Task: estimate the r2SCAN+rVV10 result for RbYTe2 [P6_3/mmc].
Answer: vibrational free energy (50 K) 17 meV/atom, vibrational free energy (100 K) 9 meV/atom, vibrational free energy (200 K) -21 meV/atom, vibrational free energy (298 K) -63 meV/atom, vibrational free energy (600 K) -236 meV/atom and vibrational free energy (1000 K) -526 meV/atom